First-principles data

crystal & space group & method & remark & net moment [μB/atom] \\
\hline
GdPb₁₄NaS₁₆ & I4/mmm & r²SCAN+rVV10 & the magnetic order is undecided & 0.22 \\
Mo₁₄V₁₄O₇₆Te & P1 & r²SCAN+rVV10 & the magnetic order is undecided & 0.06 \\
ZnOHF & Pnma & DFT-HSE06 & - & 0.00 \\
Ti₂Sc₂C₃ & C2/m & DFT-r2SCAN & the magnetic order is undecided & 0.06 \\
RaSiN₂ & Cmce & r²SCAN+D4 & - & 0.00 \\
orthorhombic TiY₂O₅ & - & DFT-HSE06 & - & 0.00 \\
CuLi₃O₂ & Ibam & DFT-r2SCAN & - & 0.00 \\
Si5O4Se6 & C2221 & DFT-r2SCAN & - & 0.00 \\
MoBeO₄ & Pm3̄n & DFT-r2SCAN & - & 0.00 \\
PaHgF₇ & P2₁/m & r²SCAN+rVV10 & - & 0.00 \\
W₂MgN₄ & R3̄m & DFT-r2SCAN & - & 0.00 \\
Cd₆Hg₂₆PbSe₃₂ & P4̄3m & r²SCAN+rVV10 & - & 0.00 \\